{"compound": "β-Si3N4(0001) slab terminated by 6.0 NH2 and 6.0 NH per square nanometer of surface", "system": "Sb atom (in C4H12N2Sb; bonded to 2 N, and to N of the surface) of the adsorbed product of the step N-H* + Sb(NMe2)3 → N-Sb(NMe2)2* + HNMe2, coverage = 0.67/nm2", "method": "r2SCAN+rVV10", "remark": "the product may have lower forms", "shortest Sb–N bond length [angstrom]": 2.03, "longest Sb–N bond length [angstrom]": 2.06, "bond length between adsorbate Sb and surface N [angstrom]": 2.02, "height relative to the topmost heavy atom of the surface before adsorption [angstrom]": 1.8}